Crystal, Space group, Case, Theory, Result
Pd5AuP2, Immm, recoil-free γ-ray resonance absorption by gold-197, DFT (r2SCAN), Au Mössbauer ΔE_Q 1.35 mm/s; electric field gradient V_zz at Au 12.7 ×10²¹ V/m²; η_Q(Au) 0.01
AuSnIrSe3, Cmcm, recoil-free γ-ray resonance absorption by iridium-193, DFT (r2SCAN), Ir Mössbauer ΔE_Q 2.27 mm/s; electric field gradient V_zz at Ir 13.6 ×10²¹ V/m²; η_Q(Ir) 0.72
Y6Ru5Au, Immm, recoil-free γ-ray resonance absorption by gold-197, DFT (r2SCAN), Au Mössbauer ΔE_Q 0.63 mm/s; electric field gradient V_zz at Au 5.92 ×10²¹ V/m²; η_Q(Au) 0.02
Mg2IrZn6, P42/mnm, recoil-free γ-ray resonance absorption by iridium-193, DFT (r2SCAN), Ir Mössbauer ΔE_Q -0.56 mm/s; electric field gradient V_zz at Ir -3.37 ×10²¹ V/m²; η_Q(Ir) 0.66
Sr2AuO3, Immm, recoil-free γ-ray resonance absorption by gold-197, DFT (r2SCAN), Au Mössbauer ΔE_Q 4.22 mm/s; electric field gradient V_zz at Au 39.4 ×10²¹ V/m²; η_Q(Au) 0.25
NbCoAuZn, P4mm, recoil-free γ-ray resonance absorption by gold-197, DFT (r2SCAN), Au Mössbauer ΔE_Q -1.20 mm/s; electric field gradient V_zz at Au -11.3 ×10²¹ V/m²; η_Q(Au) 0.00
ScMgAu2Ga2, P-3m1, 197Au Mössbauer spectrum, DFT (r2SCAN), Au Mössbauer ΔE_Q 3.40 mm/s; electric field gradient V_zz at Au 32.1 ×10²¹ V/m²; η_Q(Au) 0.00
Ti6IrN, P-1, recoil-free γ-ray resonance absorption by iridium-193, DFT (r2SCAN), Ir Mössbauer ΔE_Q 3.85 mm/s; electric field gradient V_zz at Ir 24.8 ×10²¹ V/m²; η_Q(Ir) 0.20